Formula & System & Functional & Remark & Result \\
\hline
a-Ga-Zn-O (cation ratio Ga:Zn = 1:1) & 11 O atoms (those within 4 Å of the defect) at an O vacancy (charge +2; the missing O was bonded to 2 Ga and 1 Zn; nearest metals Ga at 1.9 Å, Zn at 2.0 Å, Ga at 2.7 Å, Ga at 3.3 Å and Zn at 3.4 Å) & r2SCAN meta-GGA & not checked against measurements; a learned potential made the glass; without the cell's charged background, about 0.2 eV higher per unit of positive charge & mean O 1s ΔBE (initial state, same atoms, defective minus defect-free) 0.11 eV \\
a-In-Zn-O (cation ratio In:Zn = 2:1) & 17 non-hydroxyl O atoms (those within 4 Å of the defect) at an O vacancy holding two H (charge +2; as one H on metal and a hydroxyl; the missing O was bonded to 1 In and 2 Zn; nearest metals Zn at 1.7 Å, In at 2.1 Å, Zn at 2.5 Å, In at 3.4 Å and In at 3.5 Å) & r2SCAN meta-GGA & not checked against measurements; a learned potential made the glass; without the cell's charged background, about 0.2 eV higher per unit of positive charge & mean O 1s ΔBE (initial state, same atoms, defective minus defect-free) 0.15 eV \\
a-Ga-Zn-O (cation ratio Ga:Zn = 2:1) & 96 O atoms, no defects, quench #3 & r2SCAN meta-GGA & not checked against measurements; a learned potential made the glass & initial-state O 1s BE shift vs. the overall O mean, averaged over the 44 atoms with 2 Ga and 1 Zn nearest neighbors -0.06 eV; initial-state O 1s BE shift vs. the overall O mean, averaged over the 10 atoms with 2 Ga and 2 Zn nearest neighbors 0.01 eV; initial-state O 1s core-level shift (CLS) from the mean binding energy of all O sites, averaged over the 21 with 3 Ga nearest neighbours 0.34 eV; initial-state O 1s BE shift vs. the overall O mean, averaged over the 5 atoms with 3 Ga and 1 Zn nearest neighbors 0.22 eV; initial-state O 1s BE shift vs. the overall O mean, averaged over the 7 atoms with 1 Ga and 2 Zn nearest neighbors -0.56 eV; initial-state O 1s BE shift vs. the overall O mean, averaged over the 6 atoms with 1 Ga and 3 Zn nearest neighbors 0.10 eV \\
amorphous phase of In-Ga-Zn-O with 2:3:1 cation stoichiometry & 12 O atoms (those within 4 Å of the defect) at an O vacancy holding one H (charge +1; as H on metal; the missing O was bonded to 2 In and 2 Ga; nearest metals Ga at 1.9 Å, Ga at 2.2 Å, In at 2.4 Å, In at 2.4 Å and Zn at 3.5 Å) & r2SCAN meta-GGA & not checked against measurements; a learned potential made the glass; without the cell's charged background, about 0.2 eV higher per unit of positive charge & mean O 1s ΔBE (initial state, same atoms, defective minus defect-free) 0.22 eV \\
a-In-Zn-O (cation ratio In:Zn = 1:2) & 12 O atoms (those within 4 Å of the defect) at interstitial H (charge -1; as H on metal; nearest metals Zn at 1.7 Å, In at 2.0 Å, Zn at 2.7 Å, In at 2.8 Å and Zn at 2.9 Å) & r2SCAN meta-GGA & not checked against measurements; a learned potential made the glass; usually not the lowest form at this charge; includes a lasting rearrangement of the glass; without the cell's charged background, about 0.2 eV higher per unit of positive charge & mean O 1s ΔBE (initial state, same atoms, defective minus defect-free) 0.03 eV \\
amorphous In-Ga oxide (In:Ga = 1:1) & 13 O atoms (those within 4 Å of the defect) at an O vacancy holding one H (charge -1; as H on metal; the missing O was bonded to 1 In and 2 Ga; nearest metals Ga at 1.7 Å, In at 2.0 Å, Ga at 3.0 Å, Ga at 3.5 Å and Ga at 3.5 Å) & r2SCAN meta-GGA & not checked against measurements; a learned potential made the glass; it may ionize in a larger cell; metals trap two of the electrons, and in HSE06 such forms are almost never as stable as charge +1; includes a lasting rearrangement of the glass; without the cell's charged background, about 0.2 eV higher per unit of positive charge & mean O 1s ΔBE (initial state, same atoms, defective minus defect-free) 0.14 eV \\
amorphous phase of In-Ga-Zn-O with 1:4:1 cation stoichiometry & 12 O atoms (those within 4 Å of the defect) at an O vacancy holding one H (charge -1; as H on metal; the missing O was bonded to 1 In, 1 Ga and 1 Zn; nearest metals Ga at 1.7 Å, In at 2.0 Å, Zn at 2.2 Å, Ga at 3.2 Å and Ga at 3.7 Å) & r2SCAN meta-GGA & not checked against measurements; a learned potential made the glass; metals trap two of the electrons, and in HSE06 such forms are almost never as stable as charge +1; without the cell's charged background, about 0.2 eV higher per unit of positive charge & mean O 1s ΔBE (initial state, same atoms, defective minus defect-free) 0.06 eV \\
amorphous phase of In-Ga-Zn-O with 3:2:1 cation stoichiometry & 14 O atoms (those within 4 Å of the defect) at an O vacancy holding one H (charge -1; as H on metal; the missing O was bonded to 2 In, 1 Ga and 1 Zn; nearest metals Ga at 2.1 Å, In at 2.1 Å, Zn at 2.5 Å, In at 2.5 Å and In at 3.6 Å) & r2SCAN meta-GGA & not checked against measurements; a learned potential made the glass; metals trap two of the electrons, and in HSE06 such forms are almost never as stable as charge +1; includes a lasting rearrangement of the glass; without the cell's charged background, about 0.2 eV higher per unit of positive charge & mean O 1s ΔBE (initial state, same atoms, defective minus defect-free) -0.17 eV \\